{"formula": "lucabindiite (KAs₄O₆Cl)", "case": "Ge substituting for As (Ge_As), site fraction 1/12", "xc": "RPBE", "net spin moment of the cell [μB]": 1, "largest spin moment on one atom [μB]": 0.435}
{"formula": "phenacite-type germanium nitride", "xc": "DFT (PBE)", "calculated band gap [eV]": 2.10}
{"formula": "Ga₃Al₃Sb₃BiAs₂", "sg": "Cm, monoclinic", "xc": "PET-MAD-S 1.6 (machine-learned potential)", "bulk modulus [GPa]": 54}
{"formula": "Ge3Si3N8", "sg": "Imm2", "xc": "DFT (PBEsol)", "mean electron mass [m_e]": 0.37}
{"formula": "CuZn₂GaS₄", "sg": "I4̄2m, tetragonal", "case": "neutral S vacancy (V_S), 32-atom supercell, elemental reference states", "xc": "PET-OMAD-S (machine-learned potential)", "defect formation energy [eV]": 3.14}
{"formula": "L12 AlCo₃", "xc": "DFT (PBEsol)", "net moment [μB/atom]": 0.96}
{"formula": "Li₄Fe₄P₂SbAs", "sg": "I4mm, tetragonal", "xc": "DFT (PBE)", "net moment [μB/atom]": 0.07}
{"formula": "AgCuAl", "sg": "Imm2, orthorhombic", "case": "(010) face, 7.9 Å thick film", "xc": "DFT (r2SCAN)", "remark": "doubtful: it includes the strain energy of another functional's geometry", "surface energy [J/m2]": 1.43}
{"formula": "Ca₄PSbO", "sg": "I4mm, tetragonal", "xc": "MACE-MPA-0 (machine-learned potential)", "shear modulus (Hill average) [GPa]": 34.36, "Young's modulus (Hill average) [GPa]": 82.91, "elastic constant C11 [GPa]": 95.10, "elastic constant C12 [GPa]": 31.79, "elastic constant C13 [GPa]": 20.30, "elastic constant C33 [GPa]": 89.87}
{"formula": "HfGeZrTiO₈", "sg": "C2, monoclinic", "case": "neutral interstitial Cu atom (Cuᵢ), 24-atom simulation cell", "xc": "LAK", "net spin moment of the cell [μB]": 1, "largest spin moment on one atom [μB]": 0.809}
{"formula": "TiNbGe₂", "sg": "Cmmm, orthorhombic", "case": "(010) face, 7.0 Å thick film", "xc": "DFT (PBE)", "work function [eV]": 4.08}
{"formula": "orthorhombic magnesium silicon nitride", "case": "(010) face, 16.2 Å thick film", "xc": "DFT (PBE)", "ionization energy [eV]": 5.48}